DFT results

Crystal; Symmetry; Case; Method; Remark; Result
Ba5Al5Sn; P-6m2; Ga substituting for Al (4-fold site), 1 in 20; HSE06; -; density of states within about 0.4 eV of the Fermi level 0.285 states/eV per atom
CaTi2O4; Cmcm; Sb substituting for Ca, 1 in 6; r2SCAN+D3(BJ)-ATM+SOC; -; density of states within about 0.4 eV of the Fermi level 0.430 states/eV per atom
Ag2BiO4; I4_1/a; -; HSE06; -; density of states within about 0.4 eV of the Fermi level 0.405 states/eV per atom
Ge2MnSc2; P4/mbm; -; r2SCAN+rVV10; not the ground state; "density of states within about 0.4 eV of the Fermi level 0.552 states/eV per atom; spin polarisation near the Fermi level -14.36 %; largest spin moment on one atom 3.888 μB"
4Ha-Se2Ta; -; Pt atom occupying a Ta lattice site (site 3 of 3), 25% Pt; r2SCAN+D3(BJ); -; density of states within about 0.4 eV of the Fermi level 0.605 states/eV per atom
Co2Fe3Ni3Pd4; Pmm2; -; r2SCAN; -; "density of states within about 0.4 eV of the Fermi level 0.591 states/eV per atom; spin polarisation near the Fermi level -53.96 %; largest spin moment on one atom 3.386 μB"
Y6GaBi2; P31m; -; HSEsol; -; density of states within about 0.4 eV of the Fermi level 1.017 states/eV per atom
IrMo3; Pm-3n; Ga atom occupying an Ir lattice site, 1 in 8; r2SCAN+SOC; -; density of states within about 0.4 eV of the Fermi level 0.953 states/eV per atom
As2BaFeMn; I-4m2; -; r2SCAN; doubtful; "density of states within about 0.4 eV of the Fermi level 0.629 states/eV per atom; spin polarisation near the Fermi level -13.96 %"
Mn3Fe3CoPt; Pmm2; -; r2SCAN; -; "density of states within about 0.4 eV of the Fermi level 0.855 states/eV per atom; spin polarisation near the Fermi level -12.61 %; largest spin moment on one atom 3.279 μB"
EuPt2Si2; Fmmm; neutral Eu-on-Pt antisite, 30-atom cell; HISS; -; "density of states within about 0.4 eV of the Fermi level 0.340 states/eV per atom; spin polarisation near the Fermi level 0.93 %; net spin moment of the cell 7.11 μB; largest spin moment on one atom 6.927 μB"
Ag4Al7; P1; neutral Al antisite on the Ag site (site 3 of 4), 33-atom cell; PBEsol; -; density of states within about 0.4 eV of the Fermi level 0.313 states/eV per atom
Ir2ZnAl; P4/mmm; neutral Al-on-Zn antisite, 32-atom cell; PBEsol; -; density of states within about 0.4 eV of the Fermi level 0.264 states/eV per atom
FeMnNi6; P4/mmm; Co atom occupying a Ni lattice site (next to 2 Fe, 2 Mn and 8 Ni), 1 in 24; r2SCAN; -; "density of states within about 0.4 eV of the Fermi level 0.509 states/eV per atom; spin polarisation near the Fermi level -39.62 %; net spin moment of the cell 44.19 μB; largest spin moment on one atom 3.643 μB"
NbSe7TeW3; P3m1; Bi atom occupying a W lattice site (site 1 of 3), 1 in 9; rMS-RPBEl; -; density of states within about 0.4 eV of the Fermi level 0.330 states/eV per atom
FeMnNi2Pt2; P1; Au atom occupying a Ni lattice site, 1 in 8; r2SCAN; doubtful; "density of states within about 0.4 eV of the Fermi level 0.859 states/eV per atom; spin polarisation near the Fermi level -16.40 %; net spin moment of the cell 2.463 μB; largest spin moment on one atom 3.908 μB"